## otherwise clean Si(001)-2×1, reaction Br* + H* → HBr(g) (recombinative desorption) at neighbouring atoms of two dimers in one row (Si-Br and Si-H), 2.36 nm² cell
r2SCAN+rVV10 results
remark: the reference surface relaxed to a lower form
zero-point correction to the reaction energy (to the separated products): -0.09 eV